| Compound | Theory | Energy from the start [eV] |
|---|---|---|
| Si: silicon with 3 Si removed, in charge state −2, structure d2e148 | PBEsol | -1.75 |